Q: What does transition-state theory on optB88-vdW//r2SCAN+rVV10 give for MoCl5 adsorbed on a full inhibitor layer of butanethiol (bound by BuSH + F* → C4H9S* + HF; 4.2 per nm²), less one molecule per cell, on F-terminated amorphous HfO₂ (6.7 F nm⁻²) (A = 1.19 nm², P = 10 Pa) (remark: not checked against measurements; one patch of a glass that a learned potential made; the slab has a lower form; with estimated vibrations)?
A: The log10 of the equilibrium fractional coverage by the intact molecule at 400 °C, ignoring reactions is -6.2.

Task: estimate the transition-state theory on rev-vdW-DF2//r2SCAN+rVV10 result for bis(ethylcyclopentadienyl)ruthenium adsorbed on a full inhibitor layer of (dimethylamino)trimethylsilane (bound by SiMe3(NMe2) + H* → SiC3H9* + C2H7N; 2.5 per nm²) on a-Si₂N₂O with NH₂, OH and NH surface densities of 1.7, 3.4 and 3.4 nm⁻² (cell footprint 1.18 nm²) (remark: not checked against measurements; one patch of a glass that a learned potential made; the slab has a lower form; with estimated vibrations).
Answer: log10[k_des,mol (s⁻¹)] at 150 °C 12.5

Task: estimate the transition-state theory on r2SCAN+rVV10 result for the reaction Hf(NMe2)4 → C8H23HfN4* + H* (by C-H scission, on the surface's metal atoms; Hf(NMe2)4 = tetrakis(dimethylamido)hafnium) at a full inhibitor layer of butanethiol (bound by BuSH → C4H9S* + ½ H2; 5.3 per nm²), less one molecule per cell, on W(110), with half a layer of O in threefold hollows (2×1) (1.70 nm² cell, gas at 10 Pa) (remark: not checked against measurements; a product has no bond to the surface, and might desorb; assumes that the H is carried off; the reference layer relaxed to a lower form; with estimated vibrations).
Answer: log10 of the site-normalised net rate (s⁻¹) at 150 °C, parallel reactions not considered -23.4, log10 of the site-normalised net rate (s⁻¹) at 250 °C, parallel reactions not considered -20.3 and log10 of the site-normalised net rate (s⁻¹) at 350 °C, parallel reactions not considered -18.2

Q: What does optB88-vdW//r2SCAN+rVV10 give for the reaction [C4H9S]* + InCp → C5H5* + [C4H9S]In (InCp = (cyclopentadienyl)indium) at a full inhibitor layer of butanethiol (bound by BuSH → C4H9S* + ½ H2; 5.6 per nm²) on clean TiN(100) surface (cell footprint 1.78 nm²) (remark: not checked against measurements; from a constrained structure, not a true saddle; the reference layer relaxed to a lower form)?
A: The transition-state energy relative to the separated reactants is 3.38 eV and the ΔE‡ (from the adsorbed state) is 3.73 eV.

Q: What does transition-state theory on ωB97M-V//r2SCAN+rVV10 (no better than guessing on published processes) give for the initial uptake of bis(cyclopentadienyl)ruthenium with no inhibitor on Si(100)-(2×1), with one OH and one H on each dimer, and every OH on the same side of the row versus amorphous SiO2 with 4.1 OH per nm² (precursor at 10 Pa) (remark: r2SCAN+rVV10 missed its lab check on sticking probabilities; first steps on ideal surfaces, not a film's selectivity; one patch of a glass that a learned potential made; the slab has a lower form; this approach missed its lab check on selectivity; uptake on hydroxylated Si may be too high)?
A: The common logarithm of the uptake-rate ratio hydroxylated Si/SiO₂ at 150 °C is -6.4, the common logarithm of the uptake-rate ratio hydroxylated Si/SiO₂ at 250 °C is -5.8 and the common logarithm of the uptake-rate ratio hydroxylated Si/SiO₂ at 350 °C is -5.5.

Q: What does rev-vdW-DF2//r2SCAN+rVV10 give for tricarbonyl(trimethylenemethane)ruthenium adsorbed on a full inhibitor layer of octylphosphonic acid (bound by OctPO3H2 → PC8H18O3* + ½ H2; 5.4 per nm²), less one molecule per cell, on bare Cu(111) (1.48 nm² cell) (remark: not checked against measurements; the reference layer relaxed to a lower form)?
A: The ΔE_ads for the molecularly adsorbed state (negative = stable) is -0.33 eV.

Task: estimate the r2SCAN+rVV10 result for the reaction O-H* + Hf(NMe2)4 → O-Hf(NMe2)3* + HNMe2 (Hf(NMe2)4 = tetrakis(dimethylamido)hafnium) at a full inhibitor layer of butylphosphonic acid (bound by BuPO3H2 + OH* → PC4H10O3* + H2O; 1.4 per nm²), less one molecule per cell, on amorphous WO₃ with an OH density of 4.1 nm⁻², as a model of native W oxide (cell footprint 1.46 nm²) (remark: not checked against measurements; may be too low, as electrons probably enter the slab's coarsely sampled conduction band; one patch of a glass that a learned potential made).
Answer: energy change of reaction from isolated reactants to adsorbed products -2.45 eV and ΔEr for non-interacting reactants going to non-interacting products -1.85 eV

Task: estimate the transition-state theory on r2SCAN+rVV10 result for the reaction Ru(tmm)(CO)3 → C7H5O3Ru* + H* (by C-H scission; Ru(tmm)(CO)3 = tricarbonyl(trimethylenemethane)ruthenium) at a full inhibitor layer of butylphosphonic acid (bound by BuPO3H2 → PC4H10O3* + ½ H2; 5.7 per nm²), less one molecule per cell, on bare Ru(0001) (1.57 nm² cell, gas at 10 Pa) (remark: not checked against measurements; assumes that the H is carried off; the reference layer relaxed to a lower form; the top may be a constrained point on the way into the layer; with estimated vibrations).
Answer: log10 of the site-normalised net rate (s⁻¹) at 150 °C, parallel reactions not considered -18.5, log10 of the site-normalised net rate (s⁻¹) at 250 °C, parallel reactions not considered -15.2 and log10 of the site-normalised net rate (s⁻¹) at 350 °C, parallel reactions not considered -12.9

Q: What does transition-state theory on rev-vdW-DF2//r2SCAN+rVV10 give for Mo(CO)6 adsorbed on a full inhibitor layer of hexafluoroacetylacetone (enol) (bound by Hhfac → C5HO2F6* + ½ H2; 2.6 per nm²), less one molecule per cell, on Mo(110) (clean surface) (A = 1.54 nm², P = 10 Pa) (remark: not checked against measurements; with estimated vibrations)?
A: The log10 of the equilibrium fractional coverage by the intact molecule at 250 °C, ignoring reactions is -8.2.

Q: What does transition-state theory on r2SCAN+rVV10 give for the reaction O-H* + Ru(EtCp)(dmpd) → O-Ru(EtCp)* + Hdmpd (Ru(EtCp)(dmpd) = (2,4-dimethylpentadienyl)(ethylcyclopentadienyl)ruthenium) at a full inhibitor layer of (dimethylamino)trimethylsilane (bound by SiMe3(NMe2) + H* → SiC3H9* + C2H7N; 2.8 per nm²), less one molecule per cell, on amorphous SiO₂ with 4.1×10¹⁴ OH/cm² (A = 1.45 nm², P = 10 Pa) (remark: not checked against measurements; from a constrained structure, not a true saddle; one patch of a glass that a learned potential made; the slab has a lower form; the top may be a constrained point on the way into the layer; with estimated vibrations)?
A: The log10(A / s⁻¹) for the reaction from the adsorbed state at 250 °C is 12.9, the common logarithm of the forward reaction rate coefficient (per second, from the adsorbed state) at 250 °C is -3.6, the log10 of the rate constant of the reverse reaction in s⁻¹ at 250 °C is 3.0 and the log10 of the reactive sticking coefficient at 250 °C is -16.1.

Q: What does transition-state theory on HSE06-D3(BJ)//r2SCAN+rVV10 give for the reaction [C4H9S]* + MoO2Cl2 → Cl* + [C4H9S]MoO2Cl* at a full inhibitor layer of butanethiol (bound by BuSH + OH* → C4H9S* + H2O; 3.0 per nm²) on hydroxylated monoclinic ZrO₂ (-111) surface with a bridging OH density of 4.5 nm⁻² (A = 1.33 nm², P = 10 Pa) (remark: not checked against measurements; from a constrained structure, not a true saddle; in the adsorbed product the ligand only bridges to the surface; no saddle was found; the product can fall back, so it assumes a further step that takes 1 s; with estimated vibrations)?
A: The log10 of the site-normalised net rate (s⁻¹) at 250 °C, parallel reactions not considered is 1.9, the log10 of the site-normalised net rate (s⁻¹) at 400 °C, parallel reactions not considered is 1.4 and the log10 of the site-normalised net rate (s⁻¹) at 550 °C, parallel reactions not considered is 0.4.

Task: estimate the rev-vdW-DF2//r2SCAN+rVV10 result for the reaction Mo(C6H6)(C6H6·H)* + H2 → Mo(C6H6·H)(H2)* + C6H6 (with the co-reactant's H-H bond parted) on β-Si3N4(0001) with 6.0 OH and 6.0 NH per nm², carrying the product of O-H* + Mo(C6H6)2 → O-Mo(C6H6)(C6H6·H)* (1.50 nm² cell) (remark: not checked against measurements; the slab has a lower form).
Answer: energy change of reaction from isolated reactants to adsorbed products 0.00 eV, ΔEr for non-interacting reactants going to non-interacting products 0.31 eV and gaseous product desorption energy 0.31 eV

Task: estimate the r2SCAN+rVV10 result for the reaction HfCp(NMe2)3 → Hf(NMe2)3* + C5H5* (HfCp(NMe2)3 = (cyclopentadienyl)tris(dimethylamido)hafnium) on clean TiC(100) surface (cell footprint 1.21 nm²) (remark: a structure isn't fully relaxed; the saddle covers only part of the step).
Answer: smallest of the 5 scissile hafnium–carbon bond distances at the transition state 2.89 Å, longest of the 5 scissile Hf–C bond lengths in the TS geometry 4.70 Å and lower bound on the saddle-point imaginary frequency 34 cm⁻¹

Task: estimate the transition-state theory on ωB97M-V//r2SCAN+rVV10 result for the reaction O-[C4H11Si]* + MoO2Cl2 → O-MoOCl2(O[C4H11Si])* at a full inhibitor layer of butylsilane (bound by SiH3(nBu) + H* → SiC4H11* + H2; 2.7 per nm²) on amorphous Al2O3 with 7.2 OH per nm² (1.11 nm² cell, gas at 10 Pa) (remark: not checked against measurements; from a constrained structure, not a true saddle; one patch of a glass that a learned potential made; the slab has a lower form; with estimated vibrations).
Answer: common logarithm of the forward reaction rate coefficient (per second, from the adsorbed state) at 400 °C 5.3

Task: estimate the transition-state theory on rev-vdW-DF2//r2SCAN+rVV10 result for MoO2Cl2 adsorbed on a full inhibitor layer of butylphosphonic acid (bound by BuPO3H2 → PC4H10O3* + ½ H2; 4.8 per nm²) on Pt(111) (clean surface) (cell footprint 1.67 nm²) (remark: not checked against measurements; with estimated vibrations).
Answer: log10[k_des,mol (s⁻¹)] at 250 °C 12.7

Q: What does ωB97M-V//r2SCAN+rVV10 give for (cyclopentadienyl)tris(dimethylamido)hafnium adsorbed on amorphous InGaZnO₄ with 6.9×10¹⁴ OH/cm² (cell footprint 1.16 nm²) (remark: not checked against measurements; one patch of a glass that a learned potential made; the slab has a lower form)?
A: The ΔE_ads for the molecularly adsorbed state (negative = stable) is -2.64 eV.